DFT results

HSE06 gives the Lu–vacancy complex (Lu_Hf–V_O) in monoclinic hafnium dioxide (space group P2₁/c, monoclinic) (ground-state structure at each charge state q) (remark: the supercell may bias an open shell's anisotropy; not checked against measurements) an algebraically smallest eigenvalue of Pij, the elastic dipole tensor, in the 0 charge state (positive if the crystal expands) of 2.2 eV, a P2 (q = 0), elastic dipole tensor eigenvalue with P1 ≤ P2 ≤ P3 (positive for expansion) of 2.4 eV and a highest principal component of the elastic dipole tensor, P_max (charge state 0, positive for expansion of the host) of 5.6 eV.
r²SCAN gives the Ga–O complex (Ga_Si–O_C) in 4H-silicon carbide (ground-state structure at each charge state q) (remark: not checked against measurements) a lowest eigenvalue of the elastic dipole tensor in charge state -1, with the Fermi level at the VBM (positive for lattice expansion) of -1.9 eV, a median eigenvalue of Pij for q = -1 and EF = Ev (positive = lattice expansion) of 9.1 eV and a maximum principal elastic dipole, charge -1, EF − E_VBM = 0 (positive for expansion) of 21.3 eV.